PbAgTm(30-31) (P-62m) by r2SCAN meta-GGA => surface formation energy 1.02 J m⁻²
Ga₂Au₂La(112) (P4/nmm) by r2SCAN meta-GGA => surface formation energy 0.99 J m⁻²